Simulation summary

Calculations on an MFM capacitor at V = 0 (film: Pca21 HfO2 (001), both electrodes: Mo (110)) (8 cation planes thick, bcc Mo strained to fit the film, abrupt single-domain model, polarization counted from cubic fluorite, with 1/2 O added and 1/2 H added for each outermost cation at its top interface) with TASK on r2SCAN+rVV10 geometries (remark: not checked against measurements) yield a shift in the average of the top and bottom electron barriers on switching the polarization from down to up of -0.42 eV.